First-principles data

- Sn4Te3S2Se3 in #8: DFT-LDA (remark: doubtful: the cell and its end members may not have kept one structure) alloy formation enthalpy from the P3m1 parent compounds Sn4S5Se3 and Sn4Te5Se3 23.62 meV atom⁻¹
- MgCdSSe in R3m, -2.25% biaxial strain in the (0001) plane: r²SCAN lattice parameter a 4.071 Å, c lattice constant 20.90 Å, calculated density 4.115 g/cm3, avg. NN distance rNN 2.508 Å, shortest S–X distance (X in the first shell) 2.466 Å, d_max from S to its first coordination shell 2.536 Å